Computed values

Vacancy-assisted Nb migration in Ni3Si in Pm-3m (on Ni's site, paired with a vacancy of Ni) was studied in r2SCAN, where its QTAIM charge of Nb in the ground-state configuration equals 1.19 e, its Nb magnetic moment in the lowest-energy configuration equals 0 μB, its ground-state relaxation volume equals 5.8 Å^3, its nearest niobium-nickel separation in the lowest-energy state equals 2.43 angstrom and its nearest niobium-silicon separation in the lowest-energy state equals 2.56 angstrom.